Q: What does HSE06 (unrelaxed) give for As for Si in plane 4 (site 6, with 4 Si as neighbours) at a contact of amorphous Ti0.50Si0.50 on Si, wide sample 6?
A: The segregation energy from the bulk is -0.47 eV and the shift of the electron barrier is -0.465 eV.

Task: estimate the HSE06 with spin–orbit coupling result for a-Ti0.50Si0.50/Si interface model 14 with B_Si in plane 3 (site 4, 4 Si in the first shell).
Answer: segregation energy from the bulk -0.8 eV and shift of the electron barrier 0.352 eV